{"compound": "KVOBr4", "space_group": "C2", "method": "r²SCAN+rVV10 shifted to the HSE06 gap", "RI (long-wavelength limit)": 2.24, "ε∞": 5.03, "refractive index at 589 nm": 2.96, "optical birefringence (λ → ∞)": 0.425, "optical anisotropy Δn (589 nm)": 1.679, "direct absorption onset at α = 1 μm⁻¹ [eV]": 1.95}
{"compound": "orthorhombic CsNaPtAs2", "space_group": "Cmcm", "method": "r²SCAN+rVV10 shifted to the HSE06 gap", "RI (long-wavelength limit)": 3.18, "ε∞": 10.1, "refractive index at 589 nm": 4.32, "optical birefringence (λ → ∞)": 0.694, "optical anisotropy Δn (589 nm)": 0.720, "direct absorption onset at α = 1 μm⁻¹ [eV]": 1.31}
{"compound": "C18H10N4", "space_group": "C2/c", "method": "r²SCAN+rVV10 shifted to the HSE06 gap", "RI (long-wavelength limit)": 1.81, "ε∞": 3.28, "refractive index at 589 nm": 1.87, "optical birefringence (λ → ∞)": 0.391, "optical anisotropy Δn (589 nm)": 0.468, "Vd": 18}
{"compound": "monoclinic TlHSO4", "space_group": "P21/m", "method": "r²SCAN shifted to the HSE06 gap", "RI (long-wavelength limit)": 1.74, "ε∞": 3.01, "refractive index at 589 nm": 1.76, "optical birefringence (λ → ∞)": 0.056, "optical anisotropy Δn (589 nm)": 0.056, "Vd": 45, "experimental value": "TlHSO4 (β): refractive index = 1.653 (at 589 nm, least principal value)"}
{"compound": "orthorhombic NbSbO4", "space_group": "Pnna", "method": "r²SCAN shifted to the HSE06 gap", "RI (long-wavelength limit)": 2.29, "ε∞": 5.26, "refractive index at 589 nm": 2.39, "optical birefringence (λ → ∞)": 0.064, "optical anisotropy Δn (589 nm)": 0.065, "Vd": 18, "experimental value": "NbSbO4 (stibiocolumbite, Pna21): refractive index = 2.419 (at 589 nm, middle principal value, natural mineral, may contain Ta)"}
{"compound": "monoclinic SnSiSe3", "space_group": "P21/c", "method": "r²SCAN+rVV10 shifted to the HSE06 gap", "RI (long-wavelength limit)": 2.82, "ε∞": 7.95, "refractive index at 589 nm": 3.20, "optical birefringence (λ → ∞)": 0.182, "optical anisotropy Δn (589 nm)": 0.454, "direct absorption onset at α = 1 μm⁻¹ [eV]": 2.23}
{"compound": "triclinic Na7In3Se8", "space_group": "P-1", "method": "r²SCAN+rVV10 shifted to the HSE06 gap", "RI (long-wavelength limit)": 2.26, "ε∞": 5.11, "refractive index at 589 nm": 2.49, "optical birefringence (λ → ∞)": 0.069, "optical anisotropy Δn (589 nm)": 0.102, "direct absorption onset at α = 1 μm⁻¹ [eV]": 2.24}
{"compound": "cubic Ba2BiPaO6", "space_group": "Fm-3m", "method": "r²SCAN shifted to the HSE06 gap with spin–orbit coupling", "RI (long-wavelength limit)": 2.11, "ε∞": 4.46, "refractive index at 589 nm": 2.18, "Vd": 22, "direct absorption onset at α = 1 μm⁻¹ [eV]": 4.02, "calculated offset of the absorption onset above the band gap [eV]": 0.52}
{"compound": "orthorhombic BaErAgSe3", "space_group": "Cmcm", "method": "r²SCAN+rVV10 shifted to the HSE06 gap", "RI (long-wavelength limit)": 2.57, "ε∞": 6.59, "refractive index at 589 nm": 2.76, "optical birefringence (λ → ∞)": 0.055, "optical anisotropy Δn (589 nm)": 0.086, "direct absorption onset at α = 1 μm⁻¹ [eV]": 2.48}
{"compound": "monoclinic BiVO3", "space_group": "P21/c", "method": "r²SCAN+U shifted to the HSE06 gap", "RI (long-wavelength limit)": 2.50, "ε∞": 6.25, "refractive index at 589 nm": 2.65, "optical birefringence (λ → ∞)": 0.105, "optical anisotropy Δn (589 nm)": 0.183, "direct absorption onset at α = 1 μm⁻¹ [eV]": 2.76}
{"compound": "triclinic RbGaSi3O8", "space_group": "P-1", "method": "r²SCAN shifted to the HSE06 gap", "RI (long-wavelength limit)": 1.53, "ε∞": 2.35, "refractive index at 589 nm": 1.54, "optical birefringence (λ → ∞)": 0.005, "optical anisotropy Δn (589 nm)": 0.005, "Vd": 78}
{"compound": "monoclinic SrPb2I6", "space_group": "C2/m", "method": "r²SCAN+rVV10 shifted to the HSE06 gap", "RI (long-wavelength limit)": 2.25, "ε∞": 5.07, "refractive index at 589 nm": 2.39, "optical birefringence (λ → ∞)": 0.047, "optical anisotropy Δn (589 nm)": 0.061, "Vd": 12}
{"compound": "monoclinic Tl3MoCl7", "space_group": "Cm", "method": "r²SCAN+U+rVV10 shifted to the HSE06 gap", "RI (long-wavelength limit)": 2.15, "ε∞": 4.63, "refractive index at 589 nm": 2.02, "optical birefringence (λ → ∞)": 0.297, "optical anisotropy Δn (589 nm)": 0.613, "direct absorption onset at α = 1 μm⁻¹ [eV]": 1.31}
{"compound": "tetragonal Al2TeS4", "space_group": "I4/m", "method": "r²SCAN shifted to the HSE06 gap", "RI (long-wavelength limit)": 2.52, "ε∞": 6.37, "refractive index at 589 nm": 2.73, "optical birefringence (λ → ∞)": 0.561, "optical anisotropy Δn (589 nm)": 0.750, "Vd": 8.8}
{"compound": "rhombohedral Sr2AgP", "space_group": "R-3m", "method": "r²SCAN+rVV10 shifted to the HSE06 gap", "RI (long-wavelength limit)": 3.05, "ε∞": 9.29, "refractive index at 589 nm": 4.01, "optical birefringence (λ → ∞)": 0.163, "optical anisotropy Δn (589 nm)": 0.108, "direct absorption onset at α = 1 μm⁻¹ [eV]": 1.25}
{"compound": "monoclinic K3NbO3S", "space_group": "P21/m", "method": "r²SCAN shifted to the HSE06 gap", "RI (long-wavelength limit)": 1.78, "ε∞": 3.16, "refractive index at 589 nm": 1.82, "optical birefringence (λ → ∞)": 0.073, "optical anisotropy Δn (589 nm)": 0.093, "Vd": 26}
{"compound": "trigonal NaLiPbF6", "space_group": "P-31c", "method": "r²SCAN shifted to the HSE06 gap", "RI (long-wavelength limit)": 1.50, "ε∞": 2.24, "refractive index at 589 nm": 1.51, "optical birefringence (λ → ∞)": 0.038, "optical anisotropy Δn (589 nm)": 0.041, "Vd": 45}
{"compound": "TeAt3", "space_group": "C2/m", "method": "r²SCAN+rVV10 shifted to the HSE06 gap", "RI (long-wavelength limit)": 3.30, "ε∞": 10.9, "refractive index at 589 nm": 6.17, "optical birefringence (λ → ∞)": 1.464, "optical anisotropy Δn (589 nm)": 5.616, "direct absorption onset at α = 1 μm⁻¹ [eV]": 1.71}
{"compound": "(XeF2)(N2O4)", "space_group": "P-1", "method": "r²SCAN+rVV10 shifted to the HSE06 gap", "RI (long-wavelength limit)": 1.74, "ε∞": 3.03, "refractive index at 589 nm": 1.78, "optical birefringence (λ → ∞)": 0.241, "optical anisotropy Δn (589 nm)": 0.256, "Vd": 26}
{"compound": "triclinic C14H19IN2", "space_group": "P-1", "method": "r²SCAN+rVV10 shifted to the HSE06 gap", "RI (long-wavelength limit)": 1.75, "ε∞": 3.06, "refractive index at 589 nm": 1.79, "optical birefringence (λ → ∞)": 0.137, "optical anisotropy Δn (589 nm)": 0.151, "Vd": 28}
{"compound": "tetragonal Rb2TlFeO4", "space_group": "I-4", "method": "r²SCAN+U shifted to the HSE06 gap", "RI (long-wavelength limit)": 1.94, "ε∞": 3.77, "refractive index at 589 nm": 2.06, "optical birefringence (λ → ∞)": 0.092, "optical anisotropy Δn (589 nm)": 0.081, "direct absorption onset at α = 1 μm⁻¹ [eV]": 2.73}
{"compound": "orthorhombic HgZnS2", "space_group": "Pna21", "method": "r²SCAN shifted to the HSE06 gap", "RI (long-wavelength limit)": 2.52, "ε∞": 6.35, "refractive index at 589 nm": 2.77, "optical birefringence (λ → ∞)": 0.044, "optical anisotropy Δn (589 nm)": 0.095, "direct absorption onset at α = 1 μm⁻¹ [eV]": 1.76}
{"compound": "orthorhombic BaZrO3", "space_group": "Imma", "method": "r²SCAN shifted to the HSE06 gap", "RI (long-wavelength limit)": 2.04, "ε∞": 4.16, "refractive index at 589 nm": 2.08, "optical birefringence (λ → ∞)": 0.001, "optical anisotropy Δn (589 nm)": 0.001, "Vd": 36, "experimental value": "BaZrO3 (Pm-3m): electronic permittivity = 4"}
{"compound": "tetragonal HgCd(SCN)4", "space_group": "I-4", "method": "r²SCAN shifted to the HSE06 gap", "RI (long-wavelength limit)": 1.96, "ε∞": 3.85, "refractive index at 589 nm": 2.04, "optical birefringence (λ → ∞)": 0.247, "optical anisotropy Δn (589 nm)": 0.290, "Vd": 16, "experimental value": "refractive index = 1.9543 (single crystal, at 706.5 nm, in the basal plane, 293 K)"}